{"compound": "zincite (ZnO)", "system": "point defect Os(Zn), charge +3, spin 1/2, about Cs symmetry, nucleus: Zn with 4 O at 1.95 to 2.08 Å, 3.43 Å from the atom with the most spin", "method": "HSE", "zinc-67 nuclear quadrupole coupling constant (NQCC) [MHz]": 14.9, "electric field gradient asymmetry parameter": 0.19, "atomic spin population (Voronoi partitioning) [electrons]": 0.006, "Ns↑ − Ns↓ in the atom's PAW sphere [electrons]": 0.002, "p-projected spin magnetization within the atom's PAW sphere [electrons]": 0.003, "integrated d spin density inside the atomic PAW sphere [electrons]": 0.002}